formula, case, theory, remark, polar displacement at the film center normalized to the bulk value (along the bulk polar direction) [%], in-plane cation–anion polar displacement magnitude δ∥ at the film center [Å], relative cation–anion displacement at the centre of the film (positive for cations shifted towards the positive surface) [Å]
a free-standing (101) film of 8 cation layers cut from polar orthorhombic (Pca21) ZrO2, "polar axis c, with 3 HCl taken up on each face per 37 Å² cell", r2SCAN+rVV10, not checked against measurements; it may have no barrier to the lower form; only metastable, 37, 0.107, 0.047
vacuum-separated HfO2 (111) slab containing 5 cation planes and constructed from the non-centrosymmetric orthorhombic structure (space group Pca2_1), "polar axis c, in-plane lattice relaxed, with areas as cut, bare", r2SCAN+rVV10, not checked against measurements, 77, 0.222, 0.068
vacuum-separated Hf0.5Zr0.5O2 (011) slab containing 8 cation planes and constructed from the non-centrosymmetric orthorhombic structure (space group Pca2_1), "polar axis c, Hf and Zr in alternate planes, with 1 × (OH⁻ added on the positive face and H⁺ added on the negative face) per 37 Å² cell", r2SCAN+rVV10, not checked against measurements, 106, 0.214, 0.218